Calculated properties

## SrAg2Te2 (space group P-3m1, #164)
HSE06 results
conduction-band effective mass: 0.14 m₀

## moncheite (platinum ditelluride), under biaxial strain of -1.6% in the (0001) plane
GGA-PBEsol results
remark: doubtful: it relaxed to a cell whose proportions differ from the given one's by over 8%
N(E) within ~0.2 eV of E_F: 0.434 states/eV per atom
mean magnitude of the group velocity on the Fermi surface: 5.893 10⁵ m/s
strain energy per atom: 6.895 meV atom⁻¹
average in-plane stress (tensile positive): -2.711 GPa

## aluminium monotelluride (AlTe) (space group Fm-3m, #225)
PET-MAD-S 1.6 (machine-learned potential) results
volume per atom: 24.5 Å^3/atom

## HfSnPtSe6 (space group R3, #146), under 1.5 GPa
r²SCAN+D3(BJ) results
cell length a: 6.437 Å
c-axis lattice parameter: 17.83 Å
ρ_calc: 7.520 g cm⁻³
average nearest-neighbor distance ⟨d_NN⟩: 2.560 Å
shortest bond length from Hf to its first coordination sphere: 2.670 Å
longest Hf–neighbour distance in the first coordination sphere: 2.683 Å